DFT (r2SCAN) run on SbO2 (No. 2), (001) surface finished: E_surf = 0.45 J m-2
r²SCAN+rVV10 run on PtSi2As4 (No. 166) finished: calculated energy gap = 0.00 eV
r²SCAN+U+rVV10 run on AgMnSbO4F2 (No. 14) finished: E_f = -1.72 eV/atom
DFT (r2SCAN) run on NaSrNbVO6 (No. 4) finished: density ρ = 4.87 g/cm³, ΔE vs. competing phases = 32 meV per atom, cohesive energy of the solid = 5.97 eV/atom
DFT (r2SCAN) run on Cu2GeO5 (No. 62) finished: magnetization M = 0.00 μB per atom
DFT (r2SCAN) run on Na3Mg2Hf2O6N (C2/m) finished: shear modulus G = 87.3 GPa, Young's modulus = 212 GPa
DFT (r2SCAN) run on CrGe2 (No. 123) finished: volume per atom = 15.7 Å³ per atom
r²SCAN+rVV10 run on Y2TaS5 (No. 147) finished: magnetization M = 0.00 μB per atom
hybrid DFT (HSE06) run on ScMoO4F (Pnma) finished: calculated energy gap = 5.31 eV
DFT (r2SCAN) run on CoZr3S6 (Pc) finished: volume per atom = 20.6 Å³ per atom
r²SCAN+rVV10 run on Hf3O5(O2) (No. 14) finished: density ρ = 9.67 g/cm³, ΔE vs. competing phases = 80 meV per atom, cohesive energy of the solid = 7.40 eV/atom
r²SCAN+rVV10 run on AlSiTe3 (No. 162) finished: E_f = -0.33 eV/atom
DFT (r2SCAN) run on LuNi4Sn2 (No. 140), (111) surface, spin-paired calculation finished: work function φ = 4.32 eV
diffusion Monte Carlo on cohesion (with LDA's fixed nodes, against r²SCAN+rVV10) run on Be4AlC2N (No. 186) finished: change in cohesive energy on going from DFT to diffusion QMC = -0.34 eV/atom
DFT (r2SCAN) run on Ca3CSe (No. 164) (remark: the magnetic order is undecided) finished: maximum atomic magnetic moment μ_max = 0.14 μB, magnetization = 0.01 T, abs(P(E_F)) = 12 %
hybrid DFT (HSE06) run on K8Ag2MoS8 (No. 13) finished: calculated minimum direct band gap = 1.35 eV, calculated SOC-corrected band gap = 1.27 eV
r²SCAN+U run on CrTiF8 (P-1) finished: calculated energy gap = 1.49 eV
DFT (r2SCAN) run on Ba4Ag3Au15 (No. 155) finished: calculated energy gap = 0.00 eV
DFT (r2SCAN) run on Nb6Si (C2/m) finished: density ρ = 7.92 g/cm³, ΔE vs. competing phases = 38 meV per atom, cohesive energy of the solid = 6.42 eV/atom, total density of states (TDOS) at E_F = 0.85 per eV per atom
DFT (r2SCAN) run on Nb6BiSb (F4132), (111) surface finished: work function φ = 3.76 eV
DFT (r2SCAN) run on MgTi5Cr6Ge6 (No. 38), (231) surface finished: E_surf = 1.63 J m-2
DFT (r2SCAN) run on Zr2Cr3Ni (Cmcm) finished: E_f = -0.02 eV/atom
DFT (r2SCAN) run on Sc3B4C (No. 12) (remark: the magnetic order is undecided) finished: maximum atomic magnetic moment μ_max = 0.05 μB, magnetization = 0.01 T, abs(P(E_F)) = 0.00 %
r²SCAN+rVV10 run on CuWO3(NO3) (No. 4) finished: E_f = -1.18 eV/atom
r²SCAN+rVV10 run on ZnSeF6 (No. 2) finished: E_f = -2.08 eV/atom
r²SCAN+rVV10 run on Pt2GaSe5F (No. 6) finished: E_f = -0.80 eV/atom
DFT (r2SCAN) run on Ba4LaTi5H6O9 (R3m) finished: shear modulus G = 57 GPa, Young's modulus = 145 GPa
DFT (r2SCAN) run on BeGe2Sb2 (No. 12) finished: volume per atom = 24.8 Å³ per atom
r²SCAN+rVV10 run on OsO3 (No. 14) finished: density ρ = 8.92 g/cm³, cohesive energy of the solid = 5.28 eV/atom, total density of states (TDOS) at E_F = 0.425 per eV per atom
DFT (r2SCAN) run on SrIr2O5 (C2/m) (remark: the magnetic order is undecided) finished: magnetization M = 0.06 μB per atom
DFT (r2SCAN) run on Fe2Ni2Ir (No. 47) finished: volume per atom = 12.0 Å³ per atom
DFT (r2SCAN) run on MnGeSi2N5 (No. 14) finished: E_f = -0.79 eV/atom